{"formula": "In-Ga-Zn oxide (amorphous, 2:3:1 metal atomic ratio)", "case": "O atom (bonded to 2 Ga and 2 Zn; to 1 In, 2 Ga and 1 Zn without the defect; 3.68 Å from the defect) at an O vacancy holding one H (charge -1; as H on metal; the missing O was bonded to 2 In, 1 Ga and 1 Zn; nearest metals In at 1.7 Å, Zn at 2.2 Å, Ga at 2.3 Å, In at 3.1 Å and Ga at 3.4 Å)", "xc": "HSE06 on r2SCAN geometries", "remark": "such values missed their lab check; a learned potential made the glass; it may ionize in a larger cell; metals trap two of the electrons, and in HSE06 such forms are almost never as stable as charge +1; the sign means little, as η is near 1", "quadrupole coupling C_Q of ¹⁷O [MHz]": 2.82}
{"formula": "indium zinc oxide (amorphous, 2 In per 1 Zn)", "case": "O atom (bonded to 2 In and 2 Zn; 3.50 Å from the defect) at an O vacancy (charge +2; the missing O was bonded to 2 In and 1 Zn; nearest metals In at 2.4 Å, Zn at 2.6 Å, In at 2.8 Å, In at 3.0 Å and In at 3.1 Å)", "xc": "r2SCAN", "remark": "such values missed their lab check; a learned potential made the glass", "quadrupole coupling C_Q of ¹⁷O [MHz]": 2.25, "field-gradient asymmetry η": 0.16}
{"formula": "amorphous Ga-Zn oxide (Ga:Zn = 2:1)", "case": "O atom (bonded to 2 Ga and 2 Zn; 3.61 Å from the defect) at interstitial H (charge -1; as a hydroxyl; nearest metals Zn at 2.3 Å, Ga at 2.4 Å, Ga at 2.5 Å, Zn at 2.6 Å and Ga at 3.3 Å)", "xc": "r2SCAN", "remark": "such values missed their lab check; a learned potential made the glass; it may ionize in a larger cell; metals trap two of the electrons", "quadrupole coupling C_Q of ¹⁷O [MHz]": 4.04, "field-gradient asymmetry η": 0.53}
{"formula": "amorphous In-Ga-Zn oxide (In:Ga:Zn = 2:1:2)", "case": "O atom (bonded to 3 In and 1 Zn; 2.77 Å from the defect) at interstitial H (charge -1; as H on metal; nearest metals Zn at 1.7 Å, Ga at 2.0 Å, Zn at 2.0 Å, Ga at 3.1 Å and Zn at 3.2 Å)", "xc": "r2SCAN", "remark": "such values missed their lab check; a learned potential made the glass; usually not the lowest form at this charge", "quadrupole coupling C_Q of ¹⁷O [MHz]": -2.47, "field-gradient asymmetry η": 0.75}
{"formula": "indium gallium oxide (amorphous, 2 In per 1 Ga)", "case": "O atom (bonded to 2 In and 1 Ga; 2.74 Å from the defect) at an O vacancy (charge +2; the missing O was bonded to 2 In and 1 Ga; nearest metals In at 2.2 Å, In at 2.2 Å, Ga at 2.9 Å, In at 3.1 Å and Ga at 3.2 Å)", "xc": "LAK on r2SCAN geometries", "remark": "such values missed their lab check; a learned potential made the glass", "quadrupole coupling C_Q of ¹⁷O [MHz]": 4.87}
{"formula": "gallium zinc oxide (amorphous, 5 Ga per 1 Zn)", "case": "O atom (bonded to 3 Ga; 3.89 Å from the defect) at interstitial H (charge -1; as a hydroxyl; nearest metals Ga at 2.4 Å, Ga at 2.6 Å, Ga at 2.7 Å, Zn at 3.0 Å and Ga at 3.2 Å)", "xc": "r2SCAN", "remark": "such values missed their lab check; a learned potential made the glass; metals trap two of the electrons", "quadrupole coupling C_Q of ¹⁷O [MHz]": 4.85, "field-gradient asymmetry η": 0.28}
{"formula": "a-InGaZnO4 at a low density of 5.53 g/cm³", "case": "O atom (neighbours Ga at 1.93 Å (which has 4 O), Zn at 2.01 Å (4 O), Zn at 2.08 Å (4 O), In at 2.18 Å (5 O); 2.56 Å from the defect) at an O vacancy holding two H (charge 0; as two H on metals; the missing O was bonded to 3 In and 1 Ga; nearest metals Ga at 1.9 Å, In at 2.3 Å, In at 2.4 Å, In at 2.8 Å and Zn at 3.3 Å)", "xc": "r2SCAN", "remark": "such values missed their lab check; a learned potential made the glass; includes a lasting rearrangement of the glass; the sign means little, as η is near 1", "quadrupole coupling C_Q of ¹⁷O [MHz]": -2.35, "field-gradient asymmetry η": 0.94}
{"formula": "indium gallium oxide (amorphous, 1 In per 5 Ga)", "case": "O atom (bonded to 1 In and 2 Ga; 3.36 Å from the defect) at interstitial H (charge -1; as a hydroxyl; nearest metals Ga at 2.6 Å, Ga at 2.6 Å, Ga at 2.8 Å, Ga at 2.8 Å and In at 3.0 Å)", "xc": "LAK on r2SCAN geometries", "remark": "such values missed their lab check; a learned potential made the glass; the structure isn't a minimum in HSE06; metals trap two of the electrons, and in HSE06 such forms are almost never as stable as charge +1; includes a lasting rearrangement of the glass", "quadrupole coupling C_Q of ¹⁷O [MHz]": 4.07}
{"formula": "In-Ga-Zn oxide (amorphous, 2:1:3 metal atomic ratio)", "case": "O atom (bonded to 3 In and 1 Zn; 2.92 Å from the defect) at an O vacancy holding one H (charge -1; as H on metal; the missing O was bonded to 3 In; nearest metals In at 2.1 Å, In at 2.6 Å, In at 2.6 Å, Ga at 2.6 Å and Ga at 3.1 Å)", "xc": "LAK on r2SCAN geometries", "remark": "such values missed their lab check; a learned potential made the glass; the structure isn't a minimum in HSE06; it may ionize in a larger cell; metals trap two of the electrons, and in HSE06 such forms are almost never as stable as charge +1", "quadrupole coupling C_Q of ¹⁷O [MHz]": 2.65}
{"formula": "In-Ga-Zn oxide (amorphous, 3:2:1 metal atomic ratio)", "case": "O atom (bonded to 3 In and 1 Zn; 3.01 Å from the defect) at an O vacancy (charge 0; the missing O was bonded to 2 In, 1 Ga and 1 Zn; nearest metals Ga at 1.5 Å, In at 2.1 Å, In at 2.6 Å, Zn at 2.9 Å and Zn at 3.0 Å)", "xc": "LAK on r2SCAN geometries", "remark": "such values missed their lab check; a learned potential made the glass; the sign means little, as η is near 1", "quadrupole coupling C_Q of ¹⁷O [MHz]": 2.60}
{"formula": "In-Ga-Zn oxide (amorphous, 1:4:1 metal atomic ratio)", "case": "O atom (bonded to 2 In, 1 Ga and 1 Zn; 1.97 Å from the defect) at an O vacancy (charge +2; the missing O was bonded to 2 Ga and 1 Zn; nearest metals Zn at 2.0 Å, Ga at 2.4 Å, Ga at 3.0 Å, Zn at 3.5 Å and In at 3.6 Å)", "xc": "r2SCAN", "remark": "such values missed their lab check; a learned potential made the glass", "quadrupole coupling C_Q of ¹⁷O [MHz]": 3.90, "field-gradient asymmetry η": 0.82}
{"formula": "indium zinc oxide (amorphous, 5 In per 1 Zn)", "case": "O atom (neighbours In at 2.11 Å (which has 5 O), In at 2.12 Å (5 O), In at 2.23 Å (6 O), In at 2.27 Å (6 O); 3.8 Å from the defect) at an O vacancy (charge +2; the missing O was bonded to 3 In; nearest metals In at 1.9 Å, In at 2.1 Å, In at 3.0 Å, In at 3.6 Å and In at 3.7 Å)", "xc": "HSE06 on r2SCAN geometries", "remark": "such values missed their lab check; a learned potential made the glass; includes a lasting rearrangement of the glass", "quadrupole coupling C_Q of ¹⁷O [MHz]": 4.13, "field-gradient asymmetry η": 0.66}
{"formula": "In-Ga-Zn oxide (amorphous, 1:3:2 metal atomic ratio)", "case": "O atom (bonded to 2 In and 2 Zn; 3.78 Å from the defect) at interstitial H (charge +1; as a hydroxyl; nearest metals Zn at 2.5 Å, Zn at 2.5 Å, In at 2.6 Å, In at 2.7 Å and In at 2.8 Å)", "xc": "LAK on r2SCAN geometries", "remark": "such values missed their lab check; a learned potential made the glass", "quadrupole coupling C_Q of ¹⁷O [MHz]": 3.33}
{"formula": "indium zinc oxide (amorphous, 1 In per 2 Zn)", "case": "O atom (bonded to 3 In and 1 Zn; 3.76 Å from the defect) at interstitial H (charge +1; as a hydroxyl; nearest metals Zn at 2.3 Å, Zn at 2.4 Å, In at 2.5 Å, Zn at 2.5 Å and Zn at 2.6 Å)", "xc": "r2SCAN", "remark": "such values missed their lab check; a learned potential made the glass", "quadrupole coupling C_Q of ¹⁷O [MHz]": 2.77, "field-gradient asymmetry η": 0.62}
{"formula": "amorphous In-Zn oxide (In:Zn = 1:5)", "case": "O atom (bonded to 1 In and 3 Zn at 1.89 to 2.19 Å), defect-free, quenched sample 6", "xc": "r2SCAN", "remark": "such values missed their lab check; a learned potential made the glass", "quadrupole coupling C_Q of ¹⁷O [MHz]": 2.34, "field-gradient asymmetry η": 0.53}
{"formula": "indium gallium oxide (amorphous, 1 In per 2 Ga)", "case": "O atom (bonded to 1 In and 2 Ga; 2.83 Å from the defect) at interstitial H (charge -1; as H on metal; nearest metals Ga at 1.7 Å, In at 2.1 Å, Ga at 2.5 Å, Ga at 3.1 Å and Ga at 3.4 Å)", "xc": "LAK on r2SCAN geometries", "remark": "such values missed their lab check; a learned potential made the glass; usually not the lowest form at this charge", "quadrupole coupling C_Q of ¹⁷O [MHz]": 3.83}
{"formula": "gallium zinc oxide (amorphous, 1 Ga per 1 Zn)", "case": "O atom (bonded to 2 Ga and 1 Zn; 2.75 Å from the defect) at interstitial H (charge +1; as a hydroxyl; nearest metals Zn at 2.2 Å, Ga at 2.3 Å, Zn at 2.4 Å, Zn at 2.6 Å and Ga at 2.6 Å)", "xc": "HSE06 on r2SCAN geometries", "remark": "such values missed their lab check; a learned potential made the glass", "quadrupole coupling C_Q of ¹⁷O [MHz]": 5.28}
{"formula": "amorphous In-Zn oxide (In:Zn = 1:3)", "case": "O atom (bonded to 1 In and 2 Zn; to 1 In and 3 Zn without the defect; 2.67 Å from the defect) at interstitial H (charge +1; as a hydroxyl; nearest metals Zn at 2.4 Å, Zn at 2.4 Å, Zn at 2.5 Å, Zn at 2.5 Å and In at 3.0 Å)", "xc": "r2SCAN", "remark": "such values missed their lab check; a learned potential made the glass; includes a lasting rearrangement of the glass; the sign means little, as η is near 1", "quadrupole coupling C_Q of ¹⁷O [MHz]": -3.52, "field-gradient asymmetry η": 0.95}
{"formula": "In-Ga-Zn oxide (amorphous, 2:1:1 metal atomic ratio)", "case": "O atom (bonded to 2 In and 1 Ga; 3.79 Å from the defect) at interstitial H (charge -1; as a hydroxyl; nearest metals Zn at 2.4 Å, Zn at 2.4 Å, Ga at 2.8 Å, In at 2.9 Å and Ga at 3.0 Å)", "xc": "r2SCAN", "remark": "such values missed their lab check; a learned potential made the glass; it may ionize in a larger cell; metals trap two of the electrons, and in HSE06 such forms are almost never as stable as charge +1", "quadrupole coupling C_Q of ¹⁷O [MHz]": 5.25, "field-gradient asymmetry η": 0.38}
{"formula": "In-Ga-Zn oxide (amorphous, 4:1:1 metal atomic ratio)", "case": "O atom (bonded to 2 In, 1 Ga and 1 Zn; 2.66 Å from the defect) at interstitial H (charge +1; as a hydroxyl; nearest metals Zn at 2.4 Å, Zn at 2.5 Å, In at 2.6 Å, Ga at 2.6 Å and Ga at 2.8 Å)", "xc": "HSE06 on r2SCAN geometries", "remark": "such values missed their lab check; a learned potential made the glass", "quadrupole coupling C_Q of ¹⁷O [MHz]": 2.74}
{"formula": "In-Ga-Zn oxide (amorphous, 3:1:1 metal atomic ratio)", "case": "O atom (bonded to 3 In and 1 Zn; 2.64 Å from the defect) at an O vacancy holding one H (charge +1; as H on metal; the missing O was bonded to 2 In and 2 Zn; nearest metals Zn at 1.7 Å, Zn at 1.8 Å, In at 2.5 Å, In at 2.7 Å and Zn at 3.6 Å)", "xc": "LAK on r2SCAN geometries", "remark": "such values missed their lab check; a learned potential made the glass", "quadrupole coupling C_Q of ¹⁷O [MHz]": 1.45}
{"formula": "amorphous Ga2O3", "case": "O atom (bonded to 3 Ga at 1.86 to 1.97 Å), defect-free, quenched sample 8", "xc": "r2SCAN", "remark": "such values missed their lab check; a learned potential made the glass", "quadrupole coupling C_Q of ¹⁷O [MHz]": 5.74, "field-gradient asymmetry η": 0.66}
{"formula": "In-Ga-Zn oxide (amorphous, 1:1:4 metal atomic ratio)", "case": "O atom (bonded to 1 In and 2 Zn; 3.32 Å from the defect) at an O vacancy holding one H (charge -1; as H on metal; the missing O was bonded to 1 In and 2 Zn; nearest metals Zn at 1.6 Å, Zn at 1.8 Å, In at 1.8 Å, In at 2.8 Å and Zn at 2.8 Å)", "xc": "LAK on r2SCAN geometries", "remark": "such values missed their lab check; a learned potential made the glass; metals trap two of the electrons, and in HSE06 such forms are almost never as stable as charge +1; the sign means little, as η is near 1", "quadrupole coupling C_Q of ¹⁷O [MHz]": -3.51}
{"formula": "In-Ga-Zn oxide (amorphous, 10:1:1 metal atomic ratio)", "case": "O atom (bonded to 3 In; 3.23 Å from the defect) at an O vacancy with one H 2.3 Å away (charge -1; as H on metal; the missing O was bonded to 3 In; the metals nearest to the vacant site are In at 1.5 Å, In at 1.9 Å, In at 2.3 Å, In at 3.1 Å and In at 3.5 Å)", "xc": "LAK on r2SCAN geometries", "remark": "such values missed their lab check; a learned potential made the glass; it may ionize in a larger cell; metals trap two of the electrons, and in HSE06 such forms are almost never as stable as charge +1", "quadrupole coupling C_Q of ¹⁷O [MHz]": 4.11}
{"formula": "indium gallium oxide (amorphous, 3 In per 1 Ga)", "case": "O atom (bonded to 3 In and 1 Ga; 3.55 Å from the defect) at an O vacancy (charge 0; the missing O was bonded to 3 In and 1 Ga; nearest metals Ga at 1.6 Å, In at 2.0 Å, In at 2.3 Å, In at 2.7 Å and Ga at 3.4 Å)", "xc": "r2SCAN", "remark": "such values missed their lab check; a learned potential made the glass; it may ionize in a larger cell", "quadrupole coupling C_Q of ¹⁷O [MHz]": -3.19, "field-gradient asymmetry η": 0.63}
{"formula": "In-Ga-Zn oxide (amorphous, 1:3:6 metal atomic ratio)", "case": "O atom (of a hydroxyl; neighbours Ga at 1.87 Å (which has 4 O), Zn at 2.00 Å (4 O); H at 1.001 Å; 1.0 Å from the defect) at interstitial H (charge -1; as a hydroxyl; nearest metals Ga at 2.5 Å, Zn at 2.5 Å, In at 3.0 Å, In at 3.0 Å and Ga at 3.0 Å)", "xc": "LAK on r2SCAN geometries", "remark": "such values missed their lab check; a learned potential made the glass; it may ionize in a larger cell; metals trap two of the electrons, and in HSE06 such forms are almost never as stable as charge +1; the sign means little, as η is near 1", "quadrupole coupling C_Q of ¹⁷O [MHz]": -5.11, "field-gradient asymmetry η": 0.92}
{"formula": "amorphous In-Ga oxide (In:Ga = 1:1)", "case": "O atom (bonded to 3 Ga at 1.86 to 1.97 Å), defect-free, quenched sample 6", "xc": "HSE06 on r2SCAN geometries", "remark": "such values missed their lab check; a learned potential made the glass", "quadrupole coupling C_Q of ¹⁷O [MHz]": 5.41}
{"formula": "amorphous In-Ga-Zn oxide (In:Ga:Zn = 1:2:1)", "case": "O atom (bonded to 1 In, 1 Ga and 1 Zn; 2.71 Å from the defect) at interstitial H (charge -1; as H on metal; nearest metals Ga at 1.6 Å, Zn at 2.1 Å, In at 2.8 Å, Zn at 3.0 Å and Zn at 3.2 Å)", "xc": "HSE06 on r2SCAN geometries", "remark": "such values missed their lab check; a learned potential made the glass; usually not the lowest form at this charge", "quadrupole coupling C_Q of ¹⁷O [MHz]": 5.19}
{"formula": "In-Ga-Zn oxide (amorphous, 5:1:3 metal atomic ratio)", "case": "O atom (bonded to 2 In, 1 Ga and 1 Zn at 1.88 to 2.26 Å), defect-free, quenched sample 5", "xc": "r2SCAN", "remark": "such values missed their lab check; a learned potential made the glass", "quadrupole coupling C_Q of ¹⁷O [MHz]": 3.41, "field-gradient asymmetry η": 0.84}
{"formula": "gallium zinc oxide (amorphous, 1 Ga per 2 Zn)", "case": "O atom (bonded to 2 Ga and 2 Zn; 2.49 Å from the defect) at an O vacancy holding one H (charge -1; as H on metal; the missing O was bonded to 1 Ga and 3 Zn; nearest metals Ga at 1.7 Å, Zn at 1.9 Å, Zn at 2.1 Å, Zn at 2.3 Å and Ga at 3.5 Å)", "xc": "LAK on r2SCAN geometries", "remark": "such values missed their lab check; a learned potential made the glass; metals trap two of the electrons, and in HSE06 such forms are almost never as stable as charge +1; the sign means little, as η is near 1", "quadrupole coupling C_Q of ¹⁷O [MHz]": -2.04}
{"formula": "amorphous Ga-Zn oxide (Ga:Zn = 1:5)", "case": "O atom (bonded to 2 Ga and 1 Zn at 1.83 to 2.01 Å), defect-free, quenched sample 3", "xc": "r2SCAN", "remark": "such values missed their lab check; a learned potential made the glass", "quadrupole coupling C_Q of ¹⁷O [MHz]": 5.11, "field-gradient asymmetry η": 0.89}
{"formula": "In2O3 in the amorphous state", "case": "O atom (bonded to 4 In; 3.19 Å from the defect) at an O vacancy holding one H (charge +1; as H on metal; the missing O was bonded to 4 In; nearest metals In at 2.3 Å, In at 2.4 Å, In at 2.5 Å, In at 2.5 Å and In at 3.0 Å)", "xc": "HSE06 on r2SCAN geometries", "remark": "such values missed their lab check; a learned potential made the glass", "quadrupole coupling C_Q of ¹⁷O [MHz]": -1.56}